{"compound": "YSi2TaO8", "space_group": "I-4m2", "system": "-2% [100] uniaxial strain", "method": "HSE06@PBE", "calculated E_g [eV]": 5.38}
{"compound": "NaTlO2", "space_group": "R-3m", "method": "PW91", "volume [Å^3/atom]": 14.3}